DFT results

GGA-PBEsol gives a silver dopant on a niobium site (12-fold site) in Nb3B4 [C2/m, monoclinic] (on 1 of 15 sublattice sites) a ΔE_sub of 4.93 eV. r²SCAN gives quadruple perovskite V4Mn3CaO12 a DOS near EF (about ±0.4 eV) of 0.342 states/eV per atom, a spin polarisation near the Fermi level of 99.96 % and a largest on-site spin moment of 3.738 μ_B. GGA-PBEsol gives a neutral missing zinc atom (site 1 of 2) in Zn3Rb2O4 [C2/c, monoclinic] (supercell size: 36 atoms) (remark: doubtful: the moment doesn't fit the electron count, so bands are partly filled on this k-mesh) a computed width of the largest electronic gap close to EF of 1.752 eV and a computed HOMO-LUMO gap of 0.000 eV. GGA-PBEsol predicts that the (100) surface of Au8Al [C2/m] (17.6 Å film) has a DOS near EF (about ±0.2 eV) of 0.309 states/eV per atom. GGA-PBEsol predicts that the (10-10) surface of NbV5 [P-3m1] (14.8 Å film) has a WF of 3.93 eV. GGA-PBEsol gives a zirconium dopant on an yttrium site in YKSiS4 [P2_1, monoclinic] (on 1 of 4 sublattice sites) a ΔE_sub of 2.12 eV. HSE gives a tin dopant on a germanium site in Rh5Sr2Ge4 [Fmmm, orthorhombic] (on 1 of 12 sublattice sites) a ΔE_sub of 0.06 eV. GGA-PBEsol predicts that a (100) film of Co3PtNi2 (about 11 Å thick (on the ordered crystal's own axes), with Cu for the outermost Ni) has a net spin moment of 1.08 μ_B/atom. GGA-PBEsol predicts that Hf2ScN3 [P-3m1, trigonal] has a DOS near EF (about ±0.2 eV) of 0.249 states/eV per atom, a G_VRH of 178.9 GPa, a VRH Young's modulus of 435.6 GPa, an elastic stiffness coefficient c11 of 489.6 GPa, an elastic stiffness coefficient c12 of 133.8 GPa and an elastic stiffness coefficient c13 of 150.9 GPa. PET-OMAD-S (machine-learned potential) gives Ag6Te2Se6BrCl [R3m, rhombohedral] a Γ-point frequency of the computational cell's topmost phonon branch of 224.3 cm⁻¹ and a mixing energy relative to Ag3TeSe3Br and Ag3TeSe3Cl in the R3m structure of -0.245 meV atom⁻¹. GGA-PBEsol predicts that the (001) SnAu surface [Pnma, orthorhombic] (thickness t = 5.6 Å) has a surface energy σ of 0.60 J m⁻². r²SCAN gives the (10-10) In2Ag3La surface [P6_3/mmc, hexagonal] (thickness t = 8.3 Å) a WF of 4.07 eV. SCAN+rVV10 gives the (001) surface of CaMg4Pd2 [P42/mnm] (11.0 Å film) a WF of 3.83 eV. vdW-DF-cx gives Cs2KCr3Te6 [C2/m] (remark: doubtful: it includes the strain energy of another functional's geometry) a formation energy from the elements of -0.56 eV/atom. HSE gives the (110) PbCa3H2 surface [Cmcm, orthorhombic] (thickness t = 6.9 Å) (remark: doubtful) a WF of 2.86 eV. r2SCAN+SOC predicts that the (010) surface of Sn6AsTe3S2 [C2/m] (19.1 Å film) has a WF of 4.57 eV. r²SCAN gives a (001)-oriented film of Al3Fe4 (parent-cubic {100} orientation, thickness of about 10 Å, with replacement of the outermost aluminum by gallium) a DOS near EF (about ±0.2 eV) of 0.335 states/eV per atom, a spin polarisation near the Fermi level of -15.48 % and a largest on-site spin moment of 2.535 μ_B. GGA-PBEsol gives the (001) Ga5NiIr6 surface [Immm, orthorhombic] (thickness t = 19.1 Å) a computed VBM–CBM gap of 0.00 eV. r²SCAN predicts that a neutral oxygen interstitial in Pd5YMgP2 [P4/mmm, tetragonal] (supercell size: 36 atoms) has a greatest distance moved by any host atom of 0.388 angstrom. GAM gives S substituting for P in InGa3PAs3 [P3m1] (1 in 4) a ΔE_sub of 0.01 eV. r²SCAN predicts that a neutral missing nitrogen atom (next to 1 Al, 3 In and 2 Sc) in AlInScN3 [P2/m, monoclinic] (supercell size: 48 atoms) has a mean outward displacement of first-shell atoms from the defect site of 0.034 angstrom and a greatest distance moved by any host atom of 0.248 angstrom. GGA-PBEsol gives Os2W5CrS8 [P1, triclinic] a cell volume per atom of 15.3 Å3/atom. vdW-DF-cx predicts that the (010) ordered Sn0.4Ge0.6Te surface [Cm, monoclinic] (thickness t = 8.5 Å) has an ionization potential of 4.50 eV. r²SCAN predicts that the (010) AlWO4 surface [Cmmm, orthorhombic] (thickness t = 13.3 Å) has a computed VBM–CBM gap of 0.00 eV. PBEsol+DMFT gives AuAl11Mn [Cm, monoclinic] a maximum long-time d-shell magnetic moment in the paramagnetic phase of 0.485 μ_B and a highest instantaneous on-site magnetic moment of the d electrons of 1.967 μ_B. PET-OMAD-S (machine-learned potential) predicts that Pd3ZnIr4La4 [P2/m, monoclinic] has a cell volume per atom of 18.9 Å3/atom. r2SCAN+SOC predicts that a vanadium dopant on a tungsten site (next to 2 S and 4 Se) in W3TaS5Se3 [Pm, monoclinic] (on 1 of 6 sublattice sites) (remark: doubtful: it includes the strain energy of another functional's geometry) has a ΔE_sub of -0.44 eV. r²SCAN predicts that a titanium dopant on a zirconium site (next to 3 C and 3 N) in Zr2Hf5C3N4 [Cm, monoclinic] (on 1 of 6 sublattice sites) has a lattice constant a of 5.611 angstrom, a cell length b of 3.240 angstrom, a c of 18.61 angstrom, an average distance from the dopant site to its 6 nearest neighbors of 2.266 angstrom and a relative change in volume per atom of -0.939 %. HSE predicts that the (100) Al7Mg2Ca3 surface [C2/m, monoclinic] (thickness t = 4.6 Å) (remark: doubtful) has a DOS near EF (about ±0.2 eV) of 0.413 states/eV per atom. BEEF-vdW predicts that PtIr3Nb4Ca2 [Amm2, orthorhombic] has a cell volume per atom of 21.2 Å3/atom. r²SCAN predicts that a carbon dopant on a nitrogen site (next to 1 Hf, 1 Ti and 4 Zr) in TiZrHf2N4 [P4mm, tetragonal] (on 1 of 16 sublattice sites) has a DOS near EF (about ±0.4 eV) of 0.342 states/eV per atom. HISS predicts that the (001) In4Ag surface [I4/m, tetragonal] (thickness t = 7.3 Å) (remark: doubtful: it includes the strain energy of another functional's geometry) has a surface energy σ of 0.35 J m⁻².